Simulation summary

Sc$_{4}$GaC$_{2}$Bi(11-20) surface (P-6m2), 5.0 Å thick film; HSE06 hybrid DFT; computed energy band gap: 0.00 eV
Sr$_{6}$GeN$_{2}$ (C2/m); HSE06 hybrid DFT; computed energy band gap: 0.00 eV